First-principles data

Within HSE06, Pt4LiCu11 (Ama2, No. 40) (far configuration) is found to have a N(E) within ~0.4 eV of EF of 0.249 states/eV per atom.